{"formula": "first transition state in the aqueous cleavage of the Ti-O bond of Ti(OH)3-OSi(OH)3 (a cluster model of a silicate of Ti) by HCl", "case": "3 further explicit waters, etchant at 1 mol/L, its parts already together, a path on which the metal first binds the new group; at this point: Ti-Cl forms", "xc": "B3LYP-D4/C-PCM", "Ti–O(leaving group) distance [Å]": 1.866, "magnitude of the imaginary wavenumber [1/cm]": 136, "titanium–chlorine separation along the forming bond [Å]": 2.921, "entering group–reaction centre–leaving group angle [degrees]": 82}
{"formula": "gaseous Ti(OMe)2⁻", "case": "doublet, anion of: dimethoxotitanium", "xc": "ωB97X-D3(BJ)", "distance from central Ti to ligand O [Å]": 1.846, "O–Ti–O interatomic angle [degrees]": 178}
{"formula": "gaseous Ti(OtBu)⁻", "case": "triplet, anion of: (tert-butoxo)titanium", "xc": "ωB97X-D3(BJ)", "d(Ti–O) [Å]": 1.902}
{"formula": "the second intermediate in the aqueous cleavage of the Ti-O bond of Ti(OH)3-OTi(OH)3 (a cluster model of TiO2) by two HF", "case": "3 further explicit waters, etchant at 1 mol/L, its parts already together, a path on which the metal first binds the new group; at this point: with the bond whole and a new group other than water on the metal", "xc": "B3LYP-D4/C-PCM", "Ti–O(leaving group) distance [Å]": 1.790, "d(Ti–F) of the new bond [Å]": 1.825, "bond angle between the newly attached and departing groups [degrees]": 122}
{"formula": "first transition state of Ti-O bond breaking in the wet etching of TiO₂ by aqueous HF₂⁻ (cluster model Ti(OH)₃-OTi(OH)₃)", "case": "3 further explicit waters, etchant at 1 mol/L, a path on which the metal first binds the new group; at this point: Ti-F forms and H transfer", "xc": "B3LYP-D4/C-PCM", "Ti–O(leaving group) distance [Å]": 1.823, "magnitude of the imaginary wavenumber [1/cm]": 66, "titanium–fluorine separation along the forming bond [Å]": 2.776, "entering group–reaction centre–leaving group angle [degrees]": 77}
{"formula": "second saddle point on the path by which HF and H₃O⁺ together cleave the Ti–O bond of the TiO₂ model compound TiF₃-OTi(OH)₃ in water", "case": "3 further explicit waters, etchant at 1 mol/L, its parts already together, a path on which the metal first binds the new group; at this point: Ti-O breaks", "xc": "B3LYP-D4/C-PCM", "Ti–O(leaving group) distance [Å]": 2.990, "magnitude of the imaginary wavenumber [1/cm]": 55}
{"formula": "first intermediate for Ti-O bond breaking with aqueous HF₂⁻ as the etching species (TiO₂ represented by the Ti(OH)₂F-OTi(OH)₃ cluster)", "case": "3 further explicit waters, etchant at 1 mol/L, a path on which the metal first binds the new group; at this point: with the bond whole and a new group other than water on the metal", "xc": "B3LYP-D4/C-PCM", "Ti–O(leaving group) distance [Å]": 1.819}
{"formula": "gaseous TiOCl⁻", "case": "triplet, anion of: chlorooxotitanium", "xc": "ωB97X-D3(BJ)", "d(Ti–O) [Å]": 1.647, "d(Ti–Cl) [Å]": 2.382, "Cl–Ti–O valence angle [degrees]": 128}
{"formula": "third transition state for cleavage of the Ti–O bond in the TiO₂ cluster model Ti(OH)₃-OTi(OH)₃ by H₂PO₄⁻ in aqueous solution", "case": "3 further explicit waters, etchant at 1 mol/L, a path on which the metal first binds the new group; at this point: 2 H transfers", "xc": "B3LYP-D4/C-PCM", "Ti–O(leaving group) distance [Å]": 2.004, "magnitude of the imaginary wavenumber [1/cm]": 881}
{"formula": "second activated complex formed as H₃PO₄ splits the titanium–oxygen bond of Ti(OH)₂F-OTi(OH)₃ (a cluster mimicking TiO₂) in aqueous solution", "case": "3 further explicit waters, etchant at 1 mol/L, a path on which the metal first binds the new group; at this point: H transfer", "xc": "B3LYP-D4/C-PCM", "Ti–O(leaving group) distance [Å]": 1.988, "magnitude of the imaginary wavenumber [1/cm]": 576}
{"formula": "second intermediate in the aqueous cleavage of the Ti-O bond of Ti(OH)3-OTi(OH)3 (a cluster model of TiO2) by HF with H3O⁺", "case": "3 further explicit waters, etchant at 1 mol/L, its parts already together, a path on which the metal first binds the new group; at this point: with the bond whole and a new group other than water on the metal", "xc": "B3LYP-D4/C-PCM", "Ti–O(leaving group) distance [Å]": 2.162, "d(Ti–F) of the new bond [Å]": 1.832, "bond angle between the newly attached and departing groups [degrees]": 164}